Calculated properties

Task: estimate the r2SCAN+rVV10 result for TlAuI2 (I4/mcm).
Answer: bulk modulus B0 18 GPa